formula  symmetry  system  theory  maximum spin magnetic moment on a single atom [Bohr magnetons]  observed
FeNaO2  C2/m, no. 12  under biaxial strain of -0.5% in the (100) plane  WC+U  4.162  unstrained FeNaO2 (β, Pna21): ordered moment 4.2 μB (for Fe, 290 K)
MnHgSSe  P3m1  at 1 GPa  PBEsol  4.237  -